First-principles data

With RPBE on rescaled r²SCAN geometries, we obtain for O trapped at a vacancy of N in Ta4N5 (I4/m) (the lowest of the inequivalent N sites, O next to 5 Ta and 1 N) (remark: not checked against measurements) a binding energy of interstitial O to the vacancy (positive if they attract, without zero-point energy) of 4.73 eV and a binding energy of interstitial O to the vacancy (positive if they attract, with zero-point energy from r2SCAN) of 4.78 eV.